Calculations on the (100) facet of ordered GaP0.4As0.6 (Imm2) (3.9 Å thick) with PBEsol yield a surface energy γ of 0.61 J/m2.
With LDA, we obtain for the (001) facet of PdNi (C2/m) (17.3 Å thick) (remark: doubtful: it includes the strain energy of another functional's geometry) a surface energy γ of 2.44 J/m2.
With PET-OMat-S (machine-learned potential), we obtain for the (010) facet of HfPt2Se5Te (Cm) (7.5 Å thick) a surface energy γ of 0.64 J/m2.
With optB88-vdW, we obtain for the (110) facet of zinc blende indium nitride (7.1 Å thick) (remark: doubtful: it includes the strain energy of another functional's geometry) a surface energy γ of 1.57 J/m2.
Calculations on the (010) facet of ordered W0.5Mo0.5Si2 (Cmmm) (11.7 Å thick) with vdW-DF-cx (remark: doubtful: it includes the strain energy of another functional's geometry) yield a surface energy γ of 2.88 J/m2.
Calculations on the (11-20) facet of CuPt-ordered InP0.5As0.5 (6.3 Å thick) with PBE+D4 (remark: doubtful: it includes the strain energy of another functional's geometry) yield a surface energy γ of 0.75 J/m2.
With rev-vdW-DF2, we obtain for the (110) facet of orthorhombic tin monosulfide (Pnma) (5.7 Å thick) (remark: doubtful: it includes the strain energy of another functional's geometry) a surface energy γ of 0.57 J/m2.
Calculations on the (110) facet of Sc2Ta2GaAs (F222) (9.1 Å thick) with PBE yield a surface energy γ of 1.65 J/m2.
Calculations on the (001) facet of ordered Hf0.5Ti0.5O2 (C2/m) (7.2 Å thick) with MACE-MPA-0 (machine-learned potential) yield a surface energy γ of 1.65 J/m2.
Calculations on the (001) facet of rutile magnesium fluoride (P42/mnm) (4.6 Å thick) with revTPSS (remark: doubtful: it includes the strain energy of another functional's geometry) yield a surface energy γ of 1.09 J/m2.
With PBE, we obtain for the (11-20) surface of Ga2NAs (P3m1) (3.6 Å film) a surface energy γ of 0.02 J/m2.
With SevenNet-l3i5 (machine-learned potential), we obtain for the (110) facet of gamma-copper(I) iodide (F-43m) (19.0 Å thick) a surface energy γ of 0.10 J/m2.
With PBE, we obtain for the (001) facet of Sc2AlN3 (Immm) (9.2 Å thick) a surface energy γ of 2.53 J/m2.
Calculations on the (100) surface of Li3PS4 (I-42m) (13.9 Å film) with PW91 (remark: doubtful: it includes the strain energy of another functional's geometry) yield a surface energy γ of 0.45 J/m2.
Calculations on the (010) facet of ordered Zr0.25Ti0.75N (C2/m) (4.6 Å thick) with PBE yield a surface energy γ of 2.71 J/m2.
Calculations on the (100) facet of AgAl6 (C2/m) (4.3 Å thick) with PBEsol yield a surface energy γ of 1.16 J/m2.
Calculations on the (110) facet of B2 HfCo (13.2 Å thick) with rev-vdW-DF2 (remark: not the ground state; doubtful: it includes the strain energy of another functional's geometry) yield a surface energy γ of 1.90 J/m2.
With Tersoff (force field), we obtain for the (11-20) facet of CSi3 (P3m1) (10.1 Å thick) a surface energy γ of 0.79 J/m2.
With PBE, we obtain for the (110) facet of RhPtAl2 (P4/mmm) (8.8 Å thick) a surface energy γ of 1.14 J/m2.
With PBEsol, we obtain for the (110) facet of rutile zinc fluoride (P42/mnm) (6.8 Å thick) (remark: doubtful: it includes the strain energy of another functional's geometry) a surface energy γ of 0.41 J/m2.
With LDA, we obtain for the (100) facet of TaNiAl2 (I-4m2) (5.6 Å thick) a surface energy γ of 2.23 J/m2.
With PBE, we obtain for the (010) facet of ordered W0.6Mo0.4 (Fmmm) (4.5 Å thick) a surface energy γ of 2.96 J/m2.
Experimentally, Sn (I41/amd) has a mean surface energy of 0.685 J/m² (solid-vapour, at the melting point). With PBEsol, we obtain for the (110) facet of β-tin (8.2 Å thick) a surface energy γ of 0.66 J/m2.
Calculations on the (110) facet of ordered K0.5Na0.5H (P4/mmm) (10.3 Å thick) with LDA yield a surface energy γ of 0.16 J/m2.